zabuyelite (Li2CO3) (C2/c), (0 0 1) facet, film 8.7 angstroms in thickness by HSE06@PBE => electron affinity 0.8 eV
BaCO3(11-20) surface (R3m), film 10.8 angstroms in thickness by LDA => electron affinity 1.6 eV
GeSSe (P2/m), nanosheet, 1 monolayer by PBE+D3 => electron affinity 5.5 eV
In3GaTeSe3 (Cm), sheet, 2 layers by PBE+D3(BJ) (remark: doubtful) => electron affinity 4.7 eV
ordered Hg0.5Zn0.5S0.5Se0.5(11-20) surface (P3m1), film 4.1 angstroms in thickness by HSE06@PBE => electron affinity 3.6 eV
SnPbO2 (P4/nmm), nanosheet, 2-layer by LDA => electron affinity 3.8 eV
ordered Sb2S1.5Te1.5, nanosheet by HSE06 (remark: doubtful) => electron affinity 4.1 eV
ordered Ga0.2Al0.8As(1 0 0) surface (I-4), film 13.5 angstroms in thickness by r2SCAN => electron affinity 4.4 eV
HfSnO4(1 0 0) surface (Cmmm), film 10.3 angstroms in thickness by HSE06@PBE => electron affinity 5.9 eV
GaTe (R3m), nanosheet, 1 monolayer by PBE+D3(BJ) => electron affinity 3.8 eV
B6P (R-3m), (0001) surface, 7.9 Å film by HSE06 => electron affinity 3.8 eV
BaBrI, nanosheet by HSEsol (remark: doubtful) => electron affinity 2.4 eV
ordered Sn0.5Ge0.5(0 1 0) surface (P21/m), H-terminated 8.8 Å slab by LDA => electron affinity 4.0 eV
HfTiO4 (C2/m), (100) surface, 18.3 Å film by PBE => electron affinity 3.5 eV
Ga2AlAs2Sb(1 0 0) surface (I-4m2), film 6.3 angstroms in thickness by PBE => electron affinity 4.7 eV
SiSSe (P3m1), sheet, 3 layers by LDA (remark: doubtful) => electron affinity 5.6 eV